First-principles data

| crystal | symmetry | system | method | remark | result |
|---|---|---|---|---|---|
| NbMoSe3Te | No. 31 | - | LDA | - | density of states within about 0.4 eV of the Fermi energy 0.662 states/eV per atom |
| BaPt4Ge12 | No. 204 | - | HSE12s | - | density of states within about 0.4 eV of the Fermi energy 0.421 states/eV per atom |
| La2ZrRuAs2O2 | P-4m2 | - | r2SCAN | - | density of states within about 0.4 eV of the Fermi energy 0.270 states/eV per atom |
| CuHf2Bi3 | No. 115 | Sb_Bi (8-fold site), sublattice concentration 1/12 | HSE06 | - | density of states within about 0.4 eV of the Fermi energy 0.406 states/eV per atom |
| Ca2Ir4ZnGa3 | No. 115 | neutral Ir_Zn, 40-site supercell | HSE06 | - | density of states within about 0.4 eV of the Fermi energy 0.301 states/eV per atom |
| HfPd3Te7Se | No. 156 | Br_Te (site 2 of 7), sublattice concentration 1/21 | r2SCAN | - | density of states within about 0.4 eV of the Fermi energy 0.392 states/eV per atom |
| In7Sn2 | No. 162 | neutral V_In (next to 6 In and 6 Sn), 27-site supercell | r2SCAN | - | density of states within about 0.4 eV of the Fermi energy 0.464 states/eV per atom |
| LaY3Ag2 | No. 123 | - | LDA | - | density of states within about 0.4 eV of the Fermi energy 1.112 states/eV per atom |
| Ca3AlO | No. 221 | Na_Ca, sublattice concentration 1/24 | LDA | - | density of states within about 0.4 eV of the Fermi energy 0.573 states/eV per atom |
| Y9Zn2Ga | No. 65 | - | HSE06 | - | density of states within about 0.4 eV of the Fermi energy 0.940 states/eV per atom; GH 32.37 GPa; modulus of elasticity (Hill average) 79.45 GPa; highest Γ-point phonon frequency of the simulation cell 168.3 cm^-1; ΔE_mix vs. P4/mmm Y3Zn and P4/mmm Y3Ga -5.812 meV atom⁻¹; Poisson's ratio (Hill) 0.227 |
| Zr2MnZn | No. 123 | neutral V_Zn, 32-site supercell | MS-PBEl | - | density of states within about 0.4 eV of the Fermi energy 0.775 states/eV per atom |
| Sr2CaPd3Sb4 | No. 115 | neutral V_Sb (site 2 of 3), 30-site supercell | HSE06 | - | density of states within about 0.4 eV of the Fermi energy 0.338 states/eV per atom |
| Mg2ScPd3 | No. 123 | neutral H_i, 24-site supercell | WC | - | density of states within about 0.4 eV of the Fermi energy 0.431 states/eV per atom |
| AgCu2I4 | No. 82 | neutral Cu_Ag, 35-site supercell | GFN1-xTB (tight binding) | - | density of states within about 0.4 eV of the Fermi energy 1.590 states/eV per atom |
| β1-trinickel silicide | - | Re_Si, Re doping level: 25% | r2SCAN | - | density of states within about 0.4 eV of the Fermi energy 0.767 states/eV per atom |
| BaPd4BiP2 | No. 123 | - | PBEsol | - | density of states within about 0.4 eV of the Fermi energy 0.647 states/eV per atom |
| Y6Pt13Ga4 | No. 229 | Zn_Pt (next to 6 Y), sublattice concentration 1/26 | r²SCAN+rVV10 | - | density of states within about 0.4 eV of the Fermi energy 0.388 states/eV per atom |
| Cu3Au-type TiPt3 | - | Sc_Ti, sublattice concentration 1/8 | r²SCAN-L | doubtful | density of states within about 0.4 eV of the Fermi energy 0.532 states/eV per atom |
| Nb3Rh | No. 223 | Pd_Nb, sublattice concentration 1/24 | r2SCAN | - | density of states within about 0.4 eV of the Fermi energy 0.834 states/eV per atom |
| tetragonal ZnV2O4 | - | Li_V, sublattice concentration 1/8 | WC | - | density of states within about 0.4 eV of the Fermi energy 0.382 states/eV per atom; electron spin polarization in an energy window around EF 55.73 %; total magnetic moment per cell 3.978 μ_B; highest spin moment of any atom 1.732 μ_B |
| Co2AlSi2 | No. 164 | - | SOGGA | - | density of states within about 0.4 eV of the Fermi energy 0.329 states/eV per atom |
| La2IrPt3Si4 | No. 115 | - | r2SCAN | - | density of states within about 0.4 eV of the Fermi energy 0.455 states/eV per atom |
| Ru2Co7Cu7 | No. 156 | Fe_Co (site 6 of 7), Fe doping level: 14.3% | LDA | - | density of states within about 0.4 eV of the Fermi energy 0.912 states/eV per atom; electron spin polarization in an energy window around EF -35.95 %; total magnetic moment per cell 11.25 μ_B; highest spin moment of any atom 2.304 μ_B |
| lead dioxide | No. 62 | Ir_Pb, sublattice concentration 1/8 | PBEsol | - | density of states within about 0.4 eV of the Fermi energy 0.101 states/eV per atom |
| ordered Sn0.6Ge0.4Se2 | No. 164 | neutral Ge_Se (site 1 of 5), 45-site supercell | HSE06 | - | density of states within about 0.4 eV of the Fermi energy 0.308 states/eV per atom |
| V5W11 | No. 123 | neutral Vac_W (site 3 of 4), 32-site supercell | v2-sregTM | - | density of states within about 0.4 eV of the Fermi energy 0.673 states/eV per atom |
| ordered Ta0.5Nb0.5C | No. 157 | - | r²SCAN+SOC | - | density of states within about 0.4 eV of the Fermi energy 0.455 states/eV per atom |
| Ta2AlC MAX phase | No. 194 | - | HSE06 | - | density of states within about 0.4 eV of the Fermi energy 0.254 states/eV per atom |
| Ir5Ge7 | No. 107 | neutral V_Ge (site 2 of 3), 36-site supercell | HSE06 | - | density of states within about 0.4 eV of the Fermi energy 0.326 states/eV per atom |
| PtIn5 | No. 12 | Sn_In (site 3 of 4), sublattice concentration 1/20 | PBEsol | - | density of states within about 0.4 eV of the Fermi energy 0.288 states/eV per atom |
| BiInNi2O6 | R3 | Pb substituting for Bi, 1 in 4 | PBEsol | doubtful | density of states within about 0.4 eV of the Fermi energy 0.425 states/eV per atom; electron spin polarization in an energy window around EF -0.38 %; total magnetic moment per cell 0.126 μ_B; highest spin moment of any atom 0.618 μ_B |
| Mn3FeNi12 | Cmmm | neutral Ni vacancy (site 4 of 5), 32-atom cell | r²SCAN+rVV10 | - | density of states within about 0.4 eV of the Fermi energy 0.613 states/eV per atom; electron spin polarization in an energy window around EF -38.34 %; total magnetic moment per cell 43.44 μ_B; highest spin moment of any atom 3.687 μ_B |